DFT results

When a free-standing (111) slab of polar orthorhombic (Pca21) ZrO2 with 5 cation layers (polar axis c, in-plane lattice relaxed, with areas as cut, with 1 × (OH⁻ added on the positive face and H⁺ added on the negative face) per 46 Å² cell) is calculated with one-shot HSE06 on r2SCAN+rVV10 orbitals and geometries (remark: this method missed its lab check; sensitive to the arrangement of H; the k-mesh can miss a band edge), the IP (bulk VBM, P⁺ surface) is 7.24 eV and the depth of the bulk valence band maximum below the vacuum level of the negative polar face is 7.27 eV.
When a free-standing (111) slab of polar orthorhombic (Pca21) Hf0.5Zr0.5O2 with 3 cation layers (c as the polar axis, Hf layers alternating with Zr layers, 45 Å² surface cell with 4 H2O added to each side and 1 H⁺ removed from the positive side and placed on the negative side) is calculated with one-shot HSE06 on r2SCAN+rVV10 orbitals and geometries (remark: not checked against measurements; some molecules are loosely bound and turn easily; sensitive to the arrangement of H; the k-mesh can miss a band edge), the IE (positive polar face) is 7.00 eV, the E_vac − E_VBM at the negative polar surface is 6.14 eV, the Eea (positively polarised face) is 1.36 eV, the electron affinity (negative polarization face) is 0.51 eV and the theoretical band-gap energy (counting any surface states) is 5.6 eV.
We ran one-shot HSE06 on r2SCAN+rVV10 orbitals and geometries on an isolated slab with 6 metal-atom layers built from bulk P42/nmc HfO2 in the (001) orientation (Miller indices referred to a 3.6 × 3.6 × 5.2 Å cell, under +3% biaxial strain, clean surfaces, symmetry-constrained) (remark: not checked against measurements; keeps its phase only while its symmetry is held; the k-mesh can miss a band edge) and found that its energy from the valence band maximum to the vacuum level (average of both surfaces) is 8.06 eV, its E_vac − E_CBM averaged over both faces is 2.85 eV and its theoretical band-gap energy (counting any surface states) is 5.2 eV.